Computed values

barium magnesium arsenide BaMg₅As₄ [P-3m1, #164], V_Mg, 2d site at (1/3, 2/3, 0.66), at the chemical potential limit minimizing the defect formation energy by r2SCAN with HSE06 band edges (remark: further charges may be stable) → formation energy with Fermi level at valence band top (charge +4) 1.90 eV, formation energy with Fermi level at valence band top (charge +3) 2.02 eV, formation energy with Fermi level at valence band top (charge +2) 2.26 eV, formation energy with Fermi level at valence band top (charge -1) 2.02 eV, formation energy with Fermi level at valence band top (charge -2) 2.07 eV
SiC [P63mc], P migration by the interstitial mechanism, 4H, charge +3 by HSE06 → migration barrier (within the (0 0 1) plane) 1.45 eV
Y6Pd2Ag [Immm], neutral Ag vacancy, site 2d at 0.5 0 0.5, Ag-rich by r2SCAN → formation energy 1.33 eV
MgGa₂SiAs₄ [I-42m, #121], Sn_Ga, under the most favorable growth conditions for the defect by r2SCAN with HSE06 band edges → formation energy with Fermi level in mid gap 0.20 eV
ScPSe₂S₂(001) [P-1, #2], top layer S, then Se by r2SCAN+rVV10 → cleavage energy 15.4 meV/Å², tensile surface stress averaged over directions 0.0 N/m
α-Sr₃(PO₄)₂, Ba_Sr, at (0, 0, 0) on Wyckoff site 3a, growth optimized to form this defect by r2SCAN with HSE06 band edges (remark: further charges may be stable) → formation energy with Fermi level in mid gap 0.39 eV
rubidium palladium selenide Rb₂Pd₃Se₄ [Fddd, #70], V_Pd, on the 8a site, fractional coordinates 0.12, 0.12, 0.12 by r2SCAN+rVV10 with HSE06 band edges → transition level above valence band (+1/0) 0.31 eV, transition level below conduction band (+1/0) 1.32 eV, transition level above valence band (0/-1) 0.79 eV, transition level below conduction band (0/-1) 0.84 eV, transition level above valence band (-1/-2) 1.24 eV, transition level below conduction band (-1/-2) 0.39 eV
gallium tin sulfide Ga₄SnS₇ [Pc, #7], V_S, at (0.36, 0.42, 0.69) on Wyckoff site 2a, growth optimized to form this defect by r2SCAN with HSE06 band edges → formation energy with Fermi level at valence band top (charge +2) -0.48 eV, formation energy with Fermi level at valence band top (charge 0) 1.11 eV, formation energy with Fermi level at valence band top (charge -1) 3.55 eV, formation energy with Fermi level at valence band top (charge -2) 6.06 eV, formation energy with Fermi level at valence band top (charge -3) 9.76 eV, formation energy with Fermi level at valence band top (charge -4) 13.17 eV
aluminum nitride AlN, O_N–V_N center by r2SCAN → binding energy (positive if they attract) (O_N(+1) + v_N(+1) → O_N–v_N(+2)) -0.53 eV, binding energy (positive if they attract) (O_N(+1) + v_N(0) → O_N–v_N(+1)) 0.22 eV, binding energy (positive if they attract) (O_N(+1) + v_N(-1) → O_N–v_N(0)) 1.07 eV, binding energy (positive if they attract) (O_N(0) + v_N(-1) → O_N–v_N(-1)) 1.75 eV, binding energy (positive if they attract) (O_N(-1) + v_N(-1) → O_N–v_N(-2)) 1.59 eV
CdAl4Sb4S [R3m], Al vacancy, site 3a at 0 0 0.79 by HSE06 (remark: further charges may be stable) → transition level above valence band (-1/-2) 0.63 eV, transition level below conduction band (-1/-2) 0.72 eV, transition level above valence band (-2/-3) 1.21 eV, transition level below conduction band (-2/-3) 0.13 eV
1T-ZrS2 [P-3m1], interstitial Zr by r2SCAN+rVV10 with HSE06 band edges (remark: further charges may be stable) → transition level above valence band (+4/+1) 1.63 eV, transition level below conduction band (+4/+1) 0.05 eV
tetragonal Ru₂Ge₃(001), top layer a half layer of Ru, then 2 Ge, from the bulk band edges by r2SCAN → electron affinity 3.61 eV